DFT results

(010) MgTi4N5 surface in Immm, no. 71, t_film = 6.3 Å by PBEsol => DOS within ~0.2 eV of EF 0.292 states/eV per atom
Pd6NiAg in P4/mmm, no. 123, Ni_{Pd}^{0} defect (next to 2 Ag, 2 Ni and 8 Pd), 32-atom supercell, referenced to the pure elements by HSE06 (remark: doubtful: it includes the strain energy of another functional's geometry) => energy of formation -0.99 eV
(100) RhPdAs surface in P4/nmm, no. 129, t_film = 3.9 Å by r²SCAN => surface energy 1.27 J/m^2
HgZnSSe in Pm by Stillinger-Weber (force field) (remark: without LO-TO splitting) => ω_max(Γ) 421 1/cm
PbCd3Se2Te2 in Amm2, (010) surface, 10.1 Å film by MS-PBEl => electron affinity 3.47 eV
ZrPt7Ge2 in I4/mmm, no. 139 by PBEsol => V/N 16.2 Å³ per atom
KSnFBr2 in P21/m, sheet, 1 layer by rVV10 => electron effective mass 0.45 m_e
(100) Co4Ni5 surface in I4/mmm, no. 139, t_film = 3.7 Å by r²SCAN => surface energy 2.54 J/m^2
Y2RhGa6 in P-3, no. 147, Rh_{Y}^{0} defect, 27 atoms per supercell by optB88-vdW => DOS within ~0.4 eV of EF 0.479 states/eV per atom
potassium sodium chromium oxide KNa2CrO4 in #121, rubidium at the potassium position, 1 out of 4 by HSE06 => DOS within ~0.4 eV of EF 0.000 states/eV per atom, cell spin magnetic moment 4 μ_B, max. atomic spin moment ms 0.856 μ_B
MgPtPd2 in P4/mmm, no. 123, Zn_{Pd} defect, sublattice concentration 1/16 by r²SCAN => substitutional energy -0.81 eV
SrMg2In9 in P4/mmm, no. 123, Au_{Mg} defect, sublattice concentration 1/8 by PBEsol => DOS within ~0.4 eV of EF 0.423 states/eV per atom